r²SCAN with HSE06 band edges predicts that Pt3Pb on Ge(110) (remark: this method failed its lab check) has an electron barrier of 0.67 eV and a hole barrier of -0.02 eV. r²SCAN+rVV10 with HSE06 band edges predicts that Fm-3m TiN(100) on Pnma GeSe(100) (remark: this method failed a lab check: a barrier's change between two metals on one substrate) has an electron barrier of 0.16 eV and a hole barrier of 1.17 eV. r²SCAN with HSE06 band edges gives ZrSi2 on CdZnTe2(001) (remark: this method failed a lab check: a barrier's change between two contacts on one III–V crystal; this method failed a lab check: a barrier's change between two nitrides or other such compounds on Si or Ge) an electron barrier of 0.71 eV and a hole barrier of 0.76 eV. r²SCAN+rVV10 with HSE06 band edges gives cubic ZnS (110) contacted by NdTe (100) (remark: this method failed a lab check: a barrier's change between two metals on one substrate; 4f levels left out) an electron barrier of 1.06 eV and a hole barrier of 2.34 eV. r²SCAN with HSE06 band edges gives an IrTe₂ contact to BP (110) (remark: this method failed its lab check) an electron barrier of 1.18 eV and a hole barrier of 0.77 eV. r²SCAN+rVV10 with HSE06 band edges gives CsH (100) contacted by Ni (100) (remark: this method failed a lab check: a barrier's change between two metals on one substrate) an electron barrier of 0.11 eV and a hole barrier of 3.11 eV. r²SCAN with HSE06 band edges gives a Ru contact to BAs (001) (remark: this method failed a lab check: a barrier's change between two contacts on one III–V crystal; this method failed a lab check: a barrier's change between two nitrides or other such compounds on Si or Ge) an electron barrier of 1.28 eV and a hole barrier of 0.48 eV. r²SCAN with HSE06 band edges gives a TiGe₂ contact to AlSb (110) (remark: this method failed a lab check: a barrier's change between two contacts on one III–V crystal; this method failed a lab check: a barrier's change between two nitrides or other such compounds on Si or Ge) an electron barrier of 0.83 eV and a hole barrier of 0.74 eV. r²SCAN with hybrid band edges predicts that a-Si₀.₆Zr₀.₄O₂ on top of GaAs (remark: a learned potential made the glass; this method failed its lab check) has an electron barrier of 2.834 eV and a hole barrier of 3.685 eV. r²SCAN+rVV10 with HSE06 band edges gives Si₂CN₄ (100) contacted by Ni₃Se₂ (011̄2) (remark: this method failed a lab check: a barrier's change between two metals on one substrate) an electron barrier of 3.80 eV and a hole barrier of 1.97 eV. r²SCAN+rVV10 with HSE06 band edges predicts that Fm-3m Ir(111) on P3121 AlPO4(10-10) (remark: this method failed a lab check: a barrier's change between two metals on one substrate) has an electron barrier of 2.16 eV and a hole barrier of 5.69 eV. r²SCAN with HSE06 band edges predicts that a Ni₂P contact to 4H-SiC (0001̄) (remark: this method failed its lab check) has an electron barrier of 1.74 eV and a hole barrier of 1.40 eV.